Simulation summary

K2AgFeF6 in Fm-3m | PBEsol | largest on-site spin moment 4.069 μB
BaSrRuO4 in I4mm | LAK (remark: doubtful: it includes the strain energy of another functional's geometry) | E_form -2.35 eV/atom
TaVSi2 in R-3m | r2SCAN | density ρ 7.648 g/cc | average nearest-neighbor distance 2.472 Å | lattice constant a 3.556 Å | c 17.13 Å | average of the 6 shortest interatomic distances from the V site 2.441 Å
ordered Ge0.125Si0.875 in Pmm2 | r2SCAN | volume per atom 20.4 Å^3/atom
PtCoGeSi in Pm, +3% biaxial strain in the (100) plane, other dimensions held | PET-OMAD-S (machine-learned potential) | energy difference ΔE with respect to the unstrained lattice 26.09 meV per atom | mean biaxial stress (tension positive) 9.415 GPa
Fe2CoNi in P4/mmm, +3% shear strain between [001] and [100] | PBEsol | net magnetization 1.94 Bohr magnetons per atom
LiAlTe2 in R3m | MACE-MPA-0 (machine-learned potential) (remark: without LO-TO splitting) | top zone-centre optical mode 400 cm^-1
CdFeOS in R3m, -1.5% uniaxial strain along [0001] | PBEsol | calculated E_gap 0.00 eV
Mg2SiGeO6 in Cm, +2.25% shear strain between [010] and [100] | PET-MAD-S 1.6 (machine-learned potential) | energy difference ΔE with respect to the unstrained lattice 0.208 meV per atom | τ 0.312 GPa
ZnGaAlSe4 in I-4, at 2 GPa | r2SCAN | volume change -4.034 %
ordered Cd0.5Hg0.5Se0.5Te0.5 in R3m | HSE06 | calculated E_gap 0.17 eV
BaTaO3 in Pm-3m, +1% biaxial strain in the (111) plane | PBEsol | electronic density of states near the Fermi level (within about 0.2 eV) 0.232 states/eV per atom | energy difference ΔE with respect to the unstrained lattice 2.286 meV per atom | mean biaxial stress (tension positive) 2.956 GPa